Calculated properties

[LAK] Mg4Ta2Se9 (space group P-3c1): calculated widest gap near the Fermi level = 0.958 eV, calculated gap between filled and empty levels = 0.958 eV
[PBEsol] HfSeTe, neutral V(Te) in a sheet, +2% in-plane biaxial strain, 36-atom supercell: calculated widest gap near the Fermi level = 0.355 eV, calculated gap between filled and empty levels = 0.000 eV
[PBEsol] Ca3PI3 (space group I4132), neutral Cu interstitial, 28-atom cell: calculated widest gap near the Fermi level = 1.565 eV, calculated gap between filled and empty levels = 0.000 eV
[PBEsol] zinc-blende TiC (space group F-43m), As substituting for C, 1 in 16: calculated widest gap near the Fermi level = 0.245 eV, calculated gap between filled and empty levels = 0.000 eV
[PBE+D3(BJ)] CuAu-ordered GaAlAs2 (space group P-4m2): calculated widest gap near the Fermi level = 1.164 eV, calculated gap between filled and empty levels = 1.164 eV
[PBEsol] monoclinic Bi3V3N8 (space group Pm, monoclinic): calculated widest gap near the Fermi level = 0.290 eV, calculated gap between filled and empty levels = 0.290 eV
[HSE06@PBE] orthorhombic SiO2 (space group Fddd, orthorhombic), neutral V(O) (site 2 of 2), periodic cell with 36 atoms: calculated widest gap near the Fermi level = 6.705 eV, calculated gap between filled and empty levels = 6.705 eV; vs experiment: undoped SiO2 (hexagonal, P3121): band gap 8.9 eV (direct)
[PBEsol] cubic WN2 (space group Fd-3m, cubic): calculated widest gap near the Fermi level = 0.634 eV, calculated gap between filled and empty levels = 0.634 eV
[WC] tetragonal CaPbTe2 (space group P4/mmm, tetragonal), neutral V(Te) (next to 4 Ca and 2 Pb), periodic cell with 32 atoms (remark: doubtful): calculated widest gap near the Fermi level = 0.330 eV
[HSE06@PBE] orthorhombic HfSnO4 (space group Cmmm, orthorhombic): calculated widest gap near the Fermi level = 3.909 eV, calculated gap between filled and empty levels = 3.909 eV
[PBE] W4SSe7 (space group P3m1), Br substituting for Se (site 2 of 7), 1 in 21: calculated widest gap near the Fermi level = 0.567 eV, calculated gap between filled and empty levels = 0.000 eV
[PBEsol] rhombohedral Al7P2As2Sb3 (space group R3m, rhombohedral), Si(P) (site 2 of 2), with 16.7% silicon: calculated widest gap near the Fermi level = 0.596 eV, calculated gap between filled and empty levels = 0.000 eV
[HSE06] 4H-ZnS (space group P63mc): calculated widest gap near the Fermi level = 3.424 eV, calculated gap between filled and empty levels = 3.424 eV; vs experiment: band gap 3.85 eV (4H)
[PBE] rhombohedral ordered Mg0.8Zn0.2O (space group R-3m, rhombohedral): calculated widest gap near the Fermi level = 3.522 eV, calculated gap between filled and empty levels = 3.522 eV
[r2SCAN] orthorhombic GaAl2F9 (space group Cmmm, orthorhombic): calculated widest gap near the Fermi level = 7.124 eV, calculated gap between filled and empty levels = 7.124 eV
[HSE06@PBE] HfZrSi2O8 (space group I-4m2), neutral O vacancy (site 1 of 2), 36-atom cell: calculated widest gap near the Fermi level = 4.034 eV, calculated gap between filled and empty levels = 4.034 eV